First-principles data

ordered CdSe₀.₇₅Te₀.₂₅ (Cm)
functional: mBJ
computed energy band gap: 1.61 eV

Al₃CoCu₃Pt (P4mm), on the lattice of CoPtNi3Al3
functional: r2SCAN meta-GGA
computed energy band gap: 0.00 eV

AtNdO (P4/nmm)
functional: HSE06+D3(BJ)
computed energy band gap: 2.98 eV

Al₂As₃Ga₂Sb (R3m)
functional: B3LYP
computed energy band gap: 1.03 eV

Fe₂NiPtSn₄V₄ (I4̄), on the lattice of Nb4Fe2NiPtSn4
functional: rSCAN
computed energy band gap: 0.48 eV

orthorhombic-II HfO₂, +1.5% biaxial strain in the (001) plane
functional: r2SCAN meta-GGA
computed energy band gap: 3.99 eV
experiment: unstrained HfO2 (amorphous): band gap 5.7 eV (electron energy loss spectroscopy)

Au₂O₂Sr (I4₁/amd)
functional: HSE06 hybrid DFT
computed energy band gap: 2.42 eV

CaGe₄Mg₂SrZn₂ (C222), +1% uniaxial strain along [001]
functional: r2SCAN meta-GGA
computed energy band gap: 0.00 eV